Simulation summary

r²SCAN predicts that Fe5GaGe2 (space group Cmcm) has an enthalpy of formation of 0.02 eV per atom.
GGA-PBEsol predicts that ZrMnSi2 (space group Immm) has an enthalpy of formation of -0.77 eV per atom.
r2SCAN+U predicts that Mg30NbVO32 (space group P4/mmm) has an enthalpy of formation of -2.95 eV per atom.
r²SCAN predicts that Mg2Pd7Hg3 (space group I4/mmm) has an enthalpy of formation of -0.41 eV per atom.